Computed values

compound; space group; system; method; remark; result
InGaAl2Sb2As2; No. 8; -; HSE06; -; calculated energy gap 0.00 eV
Mg6Ga2N; No. 225; -; HSE06; -; atomic volume 17.8 A^3/atom
Cs3Ag3As2; R-3m; -; LDA; -; atomic volume 30.3 A^3/atom
ScAgCd2; No. 225; (111)-plane biaxial strain: +1.6%; HSEsol; -; minimum optical phonon frequency ω_min at the Γ point (imaginary modes negative) 97.43 1/cm
cubic spinel cadmium indate; -; (110)-plane biaxial strain: +2%; r2SCAN; -; "energy relative to the unstrained structure 7.747 meV/atom; mean in-plane stress σ_∥ (positive = tensile) 4.459 GPa"
TiPdZn2; No. 216; -; vdW-DF; without LO-TO splitting; ω_max(Γ) 232 1/cm
Sn2NiF6; No. 147; -; LDA; -; m_e* 2.99 mₑ
inverse Heusler Fe2CoGa; -; -; HSE06; -; calculated energy gap 0.00 eV
BaTeSe2; No. 99; (001)-plane biaxial strain: -2%; PBEsol; -; atomic volume 29.4 A^3/atom
Sn2PtS4Se2; P3m1; -; TASK; -; calculated minimum direct band gap 1.841 eV
K2HgSiS3Se; No. 8; -; PBEsol; -; atomic volume 26.0 A^3/atom
L12 Ag3Mg; No. 221; -; r2SCAN; -; minimum optical phonon frequency ω_min at the Γ point (imaginary modes negative) 100.5 1/cm
CaPb2SnTe4; No. 123; -; r2SCAN; -; "unit cell dimension a 4.566 Å; lattice parameter c 13.00 Å; density 6.640 g cm⁻³; ⟨d_NN⟩ 3.228 Å; smallest first-neighbour distance of calcium 3.228 Å; first-shell Ca bond distance (max.) 3.254 Å"
Sc3Co6AlIn2; No. 12; -; PET-OMat-S (machine-learned potential); -; "Hill shear modulus 61.53 GPa; Hill-averaged Young's modulus 159.8 GPa; ν_VRH 0.298; longitudinal wave speed c_L in a polycrystal 5.481 km s⁻¹; speed of sound (shear waves, polycrystal) 2.938 km s⁻¹; Debye temperature from elastic wave velocities 400.9 K"
BaV2As2O11; No. 166; -; HSE06; -; minimum optical phonon frequency ω_min at the Γ point (imaginary modes negative) -609.2 1/cm
Nb3Ru6InGa2; No. 71; -; r²SCAN+SOC; -; E_form -0.51 eV per atom
Mg3CdTe2S2; Cmm2; -; r2SCAN; -; average distance d_avg from S to the 4 nearest atoms 2.527 Å
Ni5Pb; R32; on the lattice of Pd5Pb; r2SCAN; -; "electronic density of states near the Fermi level (within about 0.2 eV) 1.156 states/eV per atom; spin polarization near the Fermi level -61.76 %; highest spin moment of any atom 0.779 Bohr magnetons"
YTeO; Cmce; -; HSE06; without LO-TO splitting; ω_max(Γ) 476 1/cm
Rh3NiGa2; No. 10; in the unit cell of Rh3PtGa2; r2SCAN; -; "electronic density of states near the Fermi level (within about 0.2 eV) 0.680 states/eV per atom; spin polarization near the Fermi level -23.21 %; highest spin moment of any atom 0.880 Bohr magnetons"
Mg2Zn4Se4STe; No. 1; -; PET-OMAD-S+D3(BJ) (machine-learned potential); -; atomic volume 23.1 A^3/atom
WCu2Ag; No. 123; -; r2SCAN; -; "in-plane ρ_0 × λ (⊥ c) 8.343 10⁻¹⁶ Ω m²; bulk resistivity × MFP, c direction 16.86 10⁻¹⁶ Ω m²"
In2AlNSb2; No. 119; -; HSE06; without LO-TO splitting; ω_max(Γ) 379 1/cm
Sc4PdNi2Cu; No. 166; (10-10)-plane biaxial strain: +1%; r2SCAN; -; minimum optical phonon frequency ω_min at the Γ point (imaginary modes negative) 71.39 1/cm
TaCu2In; No. 225; -; PET-OMat-S (machine-learned potential); -; atomic volume 15.7 A^3/atom
Ti3In2Al; No. 123; in the unit cell of Sc3In2Al; r2SCAN; -; calculated energy gap 0.00 eV
RbNaZnO2; C2/c; -; HSE06; -; atomic volume 15.8 A^3/atom
Ni5SiAs; No. 123; -; r2SCAN; -; atomic volume 11.6 A^3/atom
ZrTaAu; No. 129; -; HSE06; -; electronic density of states near the Fermi level (within about 0.4 eV) 0.639 states/eV per atom
AsOF; No. 33; -; r²SCAN+D3(BJ); -; "unit cell dimension a 5.960 Å; unit-cell parameter b 7.775 Å; lattice parameter c 4.325 Å; density 3.642 g cm⁻³; ⟨d_NN⟩ 1.770 Å; smallest first-neighbour distance of oxygen 1.773 Å"
Ti3RhMnCo; No. 139; -; PBEsol; -; "electronic density of states near the Fermi level (within about 0.4 eV) 0.758 states/eV per atom; spin polarization near the Fermi level 15.49 %; Hill shear modulus 76.62 GPa; Hill-averaged Young's modulus 204.0 GPa; max. Γ phonon freq. (computed cell) 323.2 1/cm; highest spin moment of any atom 0.610 Bohr magnetons"
LaPt2ZnSi2; No. 164; -; MACE-MPA-0 (machine-learned potential); -; "elastic stiffness c44 26.75 GPa; ν_VRH 0.388; longitudinal wave speed c_L in a polycrystal 3.962 km s⁻¹; speed of sound (shear waves, polycrystal) 1.698 km s⁻¹; Debye temperature from elastic wave velocities 216.8 K"